| Formula | Case | Method | Remark | Result |
|---|---|---|---|---|
| SiCl$_{4}$ adsorbate on bixbyite In$_{2}$O$_{3}$(111) bearing 10.1 F per nm² from fluorination | molecular adsorbate, areal density 0.56 nm⁻² | r2SCAN+rVV10 | one of several forms of this termination; at best metastable, as a reacted form is lower in r2SCAN+rVV10; a bond of the surface opens | shortest bond from adsorbate Cl to surface In 2.61 Å; shortest bond from adsorbate Si to surface F 1.69 Å; largest change in Si-Cl bond length on adsorption 0.193 Å |
| HfCl4 adsorbed on bare InP(110) | coverage 0.68 per nm², intact | r2SCAN+rVV10 | - | shortest bond from adsorbate Cl to surface In 2.69 Å; shortest bond from adsorbate Hf to surface P 2.52 Å; largest change in Hf-Cl bond length on adsorption 0.196 Å |
| TiCl$_{4}$ on the bare InAs(110) surface | molecular adsorbate, areal density 0.64 nm⁻² | r2SCAN+rVV10 | - | shortest bond from adsorbate Cl to surface In 2.69 Å; shortest bond from adsorbate Ti to surface As 2.49 Å; largest change in Ti-Cl bond length on adsorption 0.234 Å |